{"formula": "amorphous organosilicate dielectric (SiCOH) with a CH2 bridge fraction of 0.25 (model composition Si32C16O48H32)", "case": "reaction Si-O + CH3OH → Si-OCH3 + H-O of one molecule with one Si-O bond, transition state for one 1.63 Å Si–O bond chosen for a low TS energy, attacked Si bonded to 4 O, leaving O bonded to 2 Si with a bond angle of 134°", "xc": "r2SCAN+rVV10", "remark": "the glass is a bond-switching model", "Bader charge on Si at the site of attack [e]": 3.25, "AIM charge on the departing oxygen atom [e]": -1.54, "Bader charge of the oxygen from the molecule [e]": -1.33, "net atomic charge of the transferred H from Bader analysis [e]": 0.66}
{"formula": "Si2N2O glass", "case": "reaction Si-N + H2S → Si-SH + H-N of one molecule with one Si-N bond, at one 1.72 Å bond picked for a low transition state, with the attacked Si bonded to 1 O and 3 N, and the leaving N to 3 Si at angles of 87° and 122° to the bond, in the product", "xc": "r2SCAN+rVV10", "remark": "a learned potential made the glass; the attacked bond doesn't fully break", "Bader charge on Si at the site of attack [e]": 3.04, "AIM charge on the departing nitrogen atom [e]": -2.01, "Bader charge of the sulfur from the molecule [e]": -0.59, "net atomic charge of the transferred H from Bader analysis [e]": 0.44}
{"formula": "amorphous SiOCN with 11% H (modelled as Si40O40N18C10H14)", "case": "reaction Si-C + HBr → Si-Br + H-C of one molecule with one Si-C bond, at one 1.88 Å bond picked as typical, with the attacked Si bonded to 2 O, 1 N and 1 C, and the leaving C to 2 H and 2 Si at angles of 106°, 106° and 129° to the bond, with the molecule beside it, before it reacts", "xc": "r2SCAN+rVV10", "remark": "the glass is a bond-switching model", "Bader charge on Si at the site of attack [e]": 3.11, "AIM charge on the departing carbon atom [e]": -1.50, "Bader charge of the bromine from the molecule [e]": -0.25, "net atomic charge of the transferred H from Bader analysis [e]": 0.25}
{"formula": "MgSiO3 glass", "case": "reaction Si-O + H2 → Si-H + H-O of one molecule with one Si-O bond, in the product, for one typical 1.73 Å Si–O bond, with the attacked Si bonded to 4 O and the leaving O to 2 Si and 1 Mg at 94° and 158° to the bond", "xc": "r2SCAN+rVV10", "remark": "a learned potential made the glass; other bonds change too", "Bader charge on Si at the site of attack [e]": 3.12, "AIM charge on the departing oxygen atom [e]": -1.52, "partial charge (Bader) on the attacking H of the molecule [e]": -0.72, "net atomic charge of the transferred H from Bader analysis [e]": 0.69}
{"formula": "Zn2SiO4 glass", "case": "reaction Si-O + HCl → Si-Cl + H-O of one molecule with one Si-O bond, at one 1.65 Å bond picked for a low transition state, with the attacked Si bonded to 4 O, and the leaving O to 1 Si and 3 Zn at angles of 89°, 121° and 123° to the bond, before the molecule comes", "xc": "r2SCAN+rVV10", "remark": "a learned potential made the glass", "Bader charge on Si at the site of attack [e]": 3.21, "AIM charge on the departing oxygen atom [e]": -1.48}
{"formula": "organosilicate glass (SiCOH) with CH3/Si = 1 (Si22C22O33H66 model)", "case": "reaction Si-O + H2S → Si-SH + H-O of one molecule with one Si-O bond, at one 1.63 Å bond picked for a low transition state, with the attacked Si bonded to 3 O and 1 C, and the leaving O to 2 Si at an angle of 132° to the bond, before the molecule comes", "xc": "r2SCAN+rVV10", "remark": "the glass is a bond-switching model", "Bader charge on Si at the site of attack [e]": 3.16, "AIM charge on the departing oxygen atom [e]": -1.64}
{"formula": "silicon-rich a-SiN:H ([H] = 13 at.%, cell composition Si52N56H16)", "case": "reaction Si-H + NH3 → Si-NH2 + H2 of one molecule with one Si-H bond, at one 1.49 Å bond picked as typical, with the attacked Si bonded to 1 H, 2 N and 1 Si, and the leaving H to 1 Si, with the molecule beside it, before it reacts", "xc": "r2SCAN+rVV10", "remark": "the glass is a bond-switching model", "Bader charge on Si at the site of attack [e]": 2.52, "AIM charge on the departing hydrogen atom [e]": -0.67, "Bader charge of the nitrogen from the molecule [e]": -1.38, "net atomic charge of the transferred H from Bader analysis [e]": 0.45}
{"formula": "Hf2Si2O5N2 glass", "case": "reaction Si-O + NH3 → Si-NH2 + H-O of one molecule with one Si-O bond, at one 1.65 Å bond picked as typical, with the attacked Si bonded to 2 O and 2 N, and the leaving O to 1 Si and 2 Hf at angles of 85° and 133° to the bond, before the molecule comes", "xc": "r2SCAN+rVV10", "remark": "a learned potential made the glass", "Bader charge on Si at the site of attack [e]": 3.14, "AIM charge on the departing oxygen atom [e]": -1.48}